Simulation summary

free-standing (011) slab of polar orthorhombic (Pca21) Hf0.5Zr0.5O2 with 8 cation layers, polar axis c, Hf and Zr in alternate planes, with 1 × (O²⁻ added on the positive face and O²⁻ taken off on the negative face) per 37 Å² cell; r²SCAN+rVV10 (remark: not checked against measurements; it may have no barrier to the lower form; only metastable; the k-mesh can miss a band edge); bulk-referenced electron affinity (positive polarization face) 2.65 eV; bulk-referenced electron affinity (negative polarization face) 1.19 eV
m-ZrO2 (011) slab in vacuum (P21/c, 8 cation layers), at -1.5% biaxial strain, bare; HSE06 on r²SCAN+rVV10 geometries (remark: not checked against measurements; the k-mesh can miss a band edge); mean electron affinity χ of the two faces, referenced to the bulk conduction band minimum 2.61 eV
t-HfO2 (101) slab in vacuum (P42/nmc, 5 cation layers), indexed on a 3.6 × 3.6 × 5.2 Å cell, with 4 HF taken up on each face per 45 Å² cell; one-shot HSE06 on r²SCAN+rVV10 orbitals and geometries (remark: not checked against measurements; it may have no barrier to the lower form; sensitive to the arrangement of H; only metastable; the k-mesh can miss a band edge); electron affinity χ referenced to the bulk CBM on the side with the higher vacuum level 1.02 eV; electron affinity E_vac − EC (bulk EC, lower of the two faces' vacuum levels) 0.97 eV